Within GGA-PBEsol, the B2 RuTi(1 1 0) surface (thickness t = 8.6 Å) is found to have a surface formation energy of 2.82 J/m^2.
The (110) surface of rutile GeO2 [P42/mnm] (15.6 Å film) was studied in GGA-PBEsol, where its surface formation energy equals 1.06 J/m^2.